DFT results

Cd2HgTe3 [Cmc21], (010) surface, 11.9 Å film
functional: r²SCAN
ionization potential: 5.38 eV

InGa2AlO6(11-20) slab [R-3, #148], thickness t = 7.8 Å
functional: TM
remark: doubtful: it includes the strain energy of another functional's geometry
surface energy per unit area: 1.48 J/m²

Co3Si(001) slab [Cmcm, #63], thickness t = 3.6 Å
functional: HSE06
WF: 4.60 eV

RbBS3(001) slab [P2_1/c, #14], thickness t = 5.6 Å
functional: PBEsol
theoretical bandgap: 2.11 eV

AgCd2GaS2Se2 [Pm, #6]
functional: HSE06
theoretical largest spacing between adjacent energy levels near the Fermi level: 0.229 eV
theoretical E_gap (HOMO-LUMO): 0.229 eV

In2Ga2P3As [Pm, #6]
functional: HISS
theoretical largest spacing between adjacent energy levels near the Fermi level: 1.611 eV
theoretical E_gap (HOMO-LUMO): 1.611 eV

V4Mo3(0001) slab [R-3m, #166], thickness t = 18.6 Å
functional: rMS-RPBEl
WF: 3.71 eV

In3GaSe3S [R3m, #160], S_Se^× center (site 3 of 3), 32 atoms/cell
functional: rev-vdW-DF2
theoretical largest spacing between adjacent energy levels near the Fermi level: 0.263 eV
theoretical E_gap (HOMO-LUMO): 0.263 eV